Computed values

Ti3Pt in Pm-3n, Cd-on-Ti substitution, sublattice concentration 1/24
functional: PET-OMAD-S (machine-learned potential)
substitution energy: 1.13 eV

ScPd6Sb in P4/mmm, Ge-on-Sb substitution, sublattice concentration 1/4
functional: PET-OMAD-S (machine-learned potential)
substitution energy: 0.16 eV

La2Rh5B4 in Fmmm, Co-on-Rh substitution (site 1 of 3), sublattice concentration 1/15
functional: r2SCAN+rVV10
substitution energy: 1.19 eV

NaO2Cl in C2/c, Br-on-Cl substitution, sublattice concentration 1/6
functional: TM
remark: doubtful: it includes the strain energy of another functional's geometry
substitution energy: 0.10 eV

Hf4NiSi in I422, Mn-on-Ni substitution, sublattice concentration 1/4
functional: PET-OMat-S (machine-learned potential)
substitution energy: 0.78 eV

ScW2Al4 in I4/mmm, Sn substituting for Al, 1 in 16
functional: mBEEF
remark: doubtful: it includes the strain energy of another functional's geometry
substitution energy: 0.88 eV

HfSn2PtS8 in P3m1, Se substituting for S (site 6 of 8), 1 in 24
functional: HSE06
remark: doubtful: it includes the strain energy of another functional's geometry
substitution energy: 0.13 eV

Ti6Ru5Ir in Immm, Sc-on-Ti substitution (next to 2 Ir and 6 Ru), sublattice concentration 1/12
functional: r2SCAN+rVV10
remark: doubtful: it includes the strain energy of another functional's geometry
substitution energy: 0.04 eV